formula  space group  case  functional  remark  surface energy [J/m2]
TiNiCuAl  F-43m  (110) surface, 8.3 Å film  DFT-LDA  doubtful: it includes the strain energy of another functional's geometry  2.19